Computed values

According to SevenNet-0 (machine-learned potential), palladium platinum germanide (PdPtGe₂) (space group Pmn2₁, No. 31) has a formation enthalpy of -0.49 eV/atom.